Simulation summary

Formula, Space group, Case, Theory, Remark, Result
NbV4Mn5, P4/mmm, "(101)-oriented surface, 11.3 Å thick layer", PBEsol, -, density of states within about 0.2 eV of the Fermi energy 0.815 states/eV per atom
MoCo3Al2, P4/mmm, "(110)-oriented surface, 9.7 Å thick layer", HSE06, -, density of states within about 0.2 eV of the Fermi energy 0.409 states/eV per atom
platinum monoboride, -, "slab cut parallel to the (11-20) plane, t ≈ 9 Å, outermost Pt atoms replaced with Ni", r2SCAN, -, density of states within about 0.2 eV of the Fermi energy 0.198 states/eV per atom
Pt3Pd, P63/mmc, "(10-10)-oriented surface, 9.4 Å thick layer", HSE06, doubtful, density of states within about 0.2 eV of the Fermi energy 0.720 states/eV per atom
Sc6Sb5Se, C2/m, "(010)-oriented surface, 6.1 Å thick layer", PBEsol, -, density of states within about 0.2 eV of the Fermi energy 0.665 states/eV per atom
RhSn2, Fm-3m, "(311)-oriented surface, 11.4 Å thick layer", PBEsol, -, density of states within about 0.2 eV of the Fermi energy 0.486 states/eV per atom
Fe4Pd4Ni, I4/mmm, "(001) surface, 5.4 Å film", r2SCAN, -, density of states within about 0.2 eV of the Fermi energy 0.936 states/eV per atom; spin polarization around the Fermi energy -70.64 %; maximum local spin moment 3.265 μ_B
Fe2Al, I4/mmm, "(110)-oriented surface, 10.1 Å thick layer", HISS, -, density of states within about 0.2 eV of the Fermi energy 0.220 states/eV per atom; spin polarization around the Fermi energy 3.83 %; maximum local spin moment 3.218 μ_B
Nb7Ru, I4/mmm, "(100)-oriented surface, 4.6 Å thick layer", PBEsol, -, density of states within about 0.2 eV of the Fermi energy 1.315 states/eV per atom
La3CoBi, I4/mcm, "(100) surface, 7.4 Å film", PBEsol, doubtful, density of states within about 0.2 eV of the Fermi energy 0.774 states/eV per atom
Ti3Ir2Zn3, P-62m, "(10-10)-oriented surface, 12.0 Å thick layer", PBEsol, -, density of states within about 0.2 eV of the Fermi energy 0.808 states/eV per atom
VMo4Ge3, I4/mcm, "(101)-oriented surface, 10.9 Å thick layer", PBEsol, -, density of states within about 0.2 eV of the Fermi energy 0.771 states/eV per atom
Zr2Ag3, P4/nmm, "(100)-oriented surface, 7.0 Å thick layer", PBEsol, -, density of states within about 0.2 eV of the Fermi energy 1.021 states/eV per atom
Ta2Mo3S5Se5, Cm, "sheet, 2 layers", HSE06+D3(BJ), -, density of states within about 0.2 eV of the Fermi energy 0.285 states/eV per atom
Ti4NiZn, P4/mmm, "(110)-oriented surface, 8.4 Å thick layer", r2SCAN, -, density of states within about 0.2 eV of the Fermi energy 0.829 states/eV per atom; spin polarization around the Fermi energy -1.83 %; maximum local spin moment 1.157 μ_B
HfPtNiIn, F-43m, "(110)-oriented surface, 11.3 Å thick layer", r2SCAN, -, density of states within about 0.2 eV of the Fermi energy 0.549 states/eV per atom
BaZn2Al5, Immm, "(100)-oriented surface, 6.3 Å thick layer", HSE06, doubtful, density of states within about 0.2 eV of the Fermi energy 0.382 states/eV per atom
La3RuSn, -, "slab cut parallel to the (010) plane, slab thickness of about 7 Å, surface indexed in the ordered cell", BEEF-vdW, -, density of states within about 0.2 eV of the Fermi energy 0.894 states/eV per atom
Ta2Nb2C3, R-3m, "(11-20)-oriented surface, 7.8 Å thick layer", PBEsol, -, density of states within about 0.2 eV of the Fermi energy 0.593 states/eV per atom
CaAg2Ga, Pnma, "(100)-oriented surface, 7.7 Å thick layer", MS-B86bl, doubtful, density of states within about 0.2 eV of the Fermi energy 0.454 states/eV per atom
Sc5Pd4Zn, P4/mmm, -, LDA, -, density of states within about 0.2 eV of the Fermi energy 0.777 states/eV per atom
Mg2YAg, -, "(110) film, about 7 Å thick, with Hg for the outermost Mg", r2SCAN, -, density of states within about 0.2 eV of the Fermi energy 0.672 states/eV per atom
platinum(IV) selenide, R-3m, -, rVV10, -, density of states within about 0.2 eV of the Fermi energy 0.173 states/eV per atom
Pt3Zn2, -, "slab cut parallel to the (0001) plane, roughly 11 Å in thickness, a {111} face of the cubic parent, outermost platinum substituted with iridium", sX-LDA, -, density of states within about 0.2 eV of the Fermi energy 0.389 states/eV per atom